Simulation summary

## Co₂PtNi₂, (110) slab, about 7 Å thick (on the ordered crystal's own axes), with Mn for the outermost Pt
hybrid DFT (HSE06) results
remark: doubtful: the cells may be in different spin or electronic states, so their differences needn't come from the stated change
magnetic moment per atom: 1.64 μB/atom

## Mn₄RhAu₃Sb₄ (#215)
BEEF-vdW results
magnetic moment per atom: 1.50 μB/atom

## Fe4Ni (R-3m), (10-11) surface, 8.4 Å film
r2SCAN+rVV10 results
magnetic moment per atom: 2.45 μB/atom

## CoPt₂Cu(110) slab (#123), 7.6 Å film
DFT (LDA) results
magnetic moment per atom: 0.65 μB/atom

## BaNiF₆, (112̄0) slab, about 11 Å thick, with Br for the outermost F
DFT-PBEsol results
magnetic moment per atom: 0.22 μB/atom

## Co₅Cu₂ (#71)
BEEF-vdW results
magnetic moment per atom: 1.16 μB/atom

## Cr₈Co (#12)
DFT-PBEsol results
magnetic moment per atom: 0.25 μB/atom

## Ni₅Cu₂ (#12)
v2-sregTM results
magnetic moment per atom: 0.38 μB/atom

## NbFeNi2 (I4/mmm), (100) surface, 3.6 Å film
hybrid DFT (HSE06) results
magnetic moment per atom: 0.70 μB/atom

## TaMn(110) slab (#221), 6.4 Å film
DFT-PBEsol results
magnetic moment per atom: 0.38 μB/atom

## CmO2 (Fm-3m)
DFT-PBEsol results
magnetic moment per atom: 2.00 μB/atom

## GdCuOSe (#129)
LDA+U+SOC results
magnetic moment per atom: 1.74 μB/atom